Simulation summary

transition-state theory on ωB97M-V//PBE0-D3(BJ) gives the gas-phase reaction SEt2 → SHEt + C2H4 (remark: not checked against measurements) a log10(k∞/s⁻¹) at 200 °C of -18.0, a log10(k∞/s⁻¹) at 300 °C of -12.4 and a log10(k∞/s⁻¹) at 400 °C of -8.4.
transition-state theory on PBE0-D3(BJ) gives the gas-phase reaction ZnH(iBu) → ZnH2 + Me2C=CH2 (remark: not checked against measurements) a log10(k∞/s⁻¹) at 200 °C of -5.5, a log10(k∞/s⁻¹) at 300 °C of -2.2 and a log10(k∞/s⁻¹) at 400 °C of 0.2.
transition-state theory on CCSD(T)//PBE0-D3(BJ) predicts that the gas-phase reaction SiF3(OMe) → SiHF3 + HCHO (remark: not checked against measurements) has a log10(k∞/s⁻¹) at 200 °C of -25.8, a log10(k∞/s⁻¹) at 300 °C of -19.0 and a log10(k∞/s⁻¹) at 400 °C of -14.3.
transition-state theory on ωB97M-V//PBE0-D3(BJ) predicts that the gas-phase reaction Mo(NEtMe)6 → Mo(NHMe)(NEtMe)5 + C2H4 (remark: not checked against measurements; spin-contaminated) has a log10(k∞/s⁻¹) at 200 °C of -15.8, a log10(k∞/s⁻¹) at 300 °C of -10.6 and a log10(k∞/s⁻¹) at 400 °C of -7.0.
transition-state theory on ωB97M(2)//PBE0-D3(BJ) gives the gas-phase reaction HfCl3(OMe) → HfHCl3 + HCHO (remark: not checked against measurements; the saddle lies below the separated products) a log10(k∞/s⁻¹) at 200 °C of -14.5, a log10(k∞/s⁻¹) at 300 °C of -9.5 and a log10(k∞/s⁻¹) at 400 °C of -6.0.
transition-state theory on r2SCAN-D4//PBE0-D3(BJ) predicts that the gas-phase reaction AlH2Me → AlH + CH4 (remark: not checked against measurements) has a log10(k∞/s⁻¹) at 200 °C of -18.0, a log10(k∞/s⁻¹) at 300 °C of -12.4 and a log10(k∞/s⁻¹) at 400 °C of -8.4.
transition-state theory on CCSD(T)//PBE0-D3(BJ) predicts that the gas-phase reaction IrHF4 → IrF3 + HF (remark: not checked against measurements; spin-orbit coupling is treated only roughly; a ground state's spin is unsure) has a log10(k∞/s⁻¹) at 200 °C of 6.5, a log10(k∞/s⁻¹) at 300 °C of 7.7 and a log10(k∞/s⁻¹) at 400 °C of 8.6.
transition-state theory on ωB97M-V//PBE0-D3(BJ) predicts that the gas-phase reaction ZnCl(NEtMe) → ZnCl(NHMe) + C2H4 (remark: not checked against measurements) has a log10(k∞/s⁻¹) at 200 °C of -17.6, a log10(k∞/s⁻¹) at 300 °C of -12.2 and a log10(k∞/s⁻¹) at 400 °C of -8.4.
transition-state theory on r2SCAN-D4//PBE0-D3(BJ) gives the gas-phase reaction GaH2Ph → GaH + C6H6 (remark: not checked against measurements) a log10(k∞/s⁻¹) at 200 °C of -13.2, a log10(k∞/s⁻¹) at 300 °C of -8.5 and a log10(k∞/s⁻¹) at 400 °C of -5.2.
transition-state theory on ωB97M(2)//PBE0-D3(BJ) predicts that the gas-phase reaction ZrCp2(OiPr)2 → ZrCp2H(OiPr) + Me2CO (remark: not checked against measurements) has a log10(k∞/s⁻¹) at 200 °C of -9.6, a log10(k∞/s⁻¹) at 300 °C of -5.6 and a log10(k∞/s⁻¹) at 400 °C of -2.8.
transition-state theory on ωB97M(2)//PBE0-D3(BJ) predicts that the gas-phase reaction Ga(NEt2)3 → GaH(NEt2)2 + EtN=CHMe (remark: not checked against measurements) has a log10(k∞/s⁻¹) at 200 °C of -6.0, a log10(k∞/s⁻¹) at 300 °C of -2.6 and a log10(k∞/s⁻¹) at 400 °C of -0.3.
transition-state theory on ωB97M-V//PBE0-D3(BJ) gives the gas-phase reaction ZnH(SH) → Zn + H2S (remark: not checked against measurements; spin-contaminated) a log10(k∞/s⁻¹) at 200 °C of -17.8, a log10(k∞/s⁻¹) at 300 °C of -12.3 and a log10(k∞/s⁻¹) at 400 °C of -8.4.
transition-state theory on PBE0-D3(BJ) gives the gas-phase reaction Si(OEt)4 → SiH(OEt)3 + MeCHO (remark: not checked against measurements) a log10(k∞/s⁻¹) at 200 °C of -19.4, a log10(k∞/s⁻¹) at 300 °C of -13.6 and a log10(k∞/s⁻¹) at 400 °C of -9.6.
transition-state theory on r2SCAN-D4//PBE0-D3(BJ) gives the gas-phase reaction AlCl2(OtBu) → AlCl2(OH) + Me2C=CH2 (remark: not checked against measurements) a log10(k∞/s⁻¹) at 200 °C of -9.6, a log10(k∞/s⁻¹) at 300 °C of -5.5 and a log10(k∞/s⁻¹) at 400 °C of -2.6.
transition-state theory on ωB97M(2)//PBE0-D3(BJ) predicts that the gas-phase reaction GeCl3(OMe) → GeHCl3 + HCHO (remark: not checked against measurements) has a log10(k∞/s⁻¹) at 200 °C of -20.7, a log10(k∞/s⁻¹) at 300 °C of -14.8 and a log10(k∞/s⁻¹) at 400 °C of -10.7.
transition-state theory on PBE0-D3(BJ) gives the gas-phase reaction WHBr4 → WBr3 + HBr (remark: not checked against measurements; the products need a change of spin) a log10(k∞/s⁻¹) at 200 °C of -6.9, a log10(k∞/s⁻¹) at 300 °C of -3.2 and a log10(k∞/s⁻¹) at 400 °C of -0.6.